Compound	Symmetry	System	Theory	Remark	Result
cubic GaAs	F$\bar{4}$3m	C_Ga at the Ga core of the perfect 60° dislocation, Burgers vector 1/2⟨110⟩, line along ⟨110⟩, glide plane (111), core structure: glide set, with a 5/7 ring and a single period, one defect per 16.0 Å of line	r²SCAN	this method missed its lab check in Si	defect–dislocation binding energy at E$_{F}$ = E$_{V}$ + 0.16 eV, positive for attraction 1.59 eV; defect–dislocation binding energy at E$_{F}$ = E$_{V}$ + 0.72 eV, positive for attraction 2.31 eV
cubic Si	Fd$\bar{3}$m	Cu dopant on the Si lattice site at the Shockley partial with 30° between its line and Burgers vector, Burgers vector 1/6⟨112⟩, line along ⟨110⟩, glide plane (111), core structure: glide set, with its core atoms paired along the line, one defect per 15.4 Å of line	HSE06 on r2SCAN geometries	the same calculation in r2SCAN missed its lab check	defect–dislocation binding energy at E$_{F}$ = E$_{V}$ + 0.16 eV, positive for attraction 1.39 eV; defect–dislocation binding energy at E$_{F}$ = E$_{V}$ + 1.11 eV, positive for attraction 1.32 eV